First-principles data

## monoclinic hafnium oxide (space group P21/c, No. 14), Sr(Hf)-S(O), charge +2, on the O site with 3 Hf at 2.04 to 2.14 Å, atom: S with 2 O at 1.65 to 1.66 Å, 4 Hf at 2.47 to 3.28 Å and 1 Sr at 3.00 Å, part of the defect
HSE06 ΔSCF on r2SCAN geometries results
remark: such values missed their lab check, which had only other elements
S 2p core-level binding energy shift relative to substitutional S on the O site in charge state 0: 5.20 eV

## zinc blende ZnS (space group F-43m, No. 216), point defect V(S), charge 0, atom: S with 4 Zn at 2.26 to 2.36 Å, 3.8 Å from the defect
HSE06 ΔSCF on r2SCAN geometries results
remark: such values missed their lab check, which had only other elements
S 2p core-level binding energy shift from the defect-free crystal: 0.21 eV

## BN (space group F-43m), S on N's site next to S on N's site, charge 0, atom: S with 4 B at 1.77 to 2.23 Å, part of the defect
r2SCAN ΔSCF results
remark: such values missed their lab check, which had only other elements
S 2p core-level binding energy shift relative to substitutional S on the N site in charge state +1: -2.07 eV
initial-state contribution to the S 2p core-level shift relative to substitutional S on the N site in charge state +1: -2.03 eV
final-state relaxation contribution to the S 2p BE shift (reference: S on the N sublattice at charge +1): -0.04 eV

## monolayer MoS2 capped with amorphous SiO2, S atom (bonded to 3 Mo at 2.38 to 2.40 Å; 2.2 Å from the defect's centre; 1.6 Å into the monolayer MoS2 from the interface) at an S vacancy with added 2 F (charge 0; 0.8 Å into the monolayer MoS2 from the interface) in a stack
HSE06 ΔSCF on HSE06+D3(BJ) geometries results
remark: atoms' shifts narrowly missed their lab check; one small model of the interface
S 2p core-level shift vs. the average line in pristine monolayer MoS2: 0.06 eV

## zinc blende indium phosphide (space group F-43m, No. 216), V(In)-S(P), charge -2, atom: S with 3 In at 2.55 Å, part of the defect
PBEsol ΔSCF on r2SCAN geometries results
remark: such values missed their lab check, which had only other elements; one k-point can split like atoms by about 0.3 eV
S 2p core-level binding energy shift relative to substitutional S on the P site in charge state +1: -1.16 eV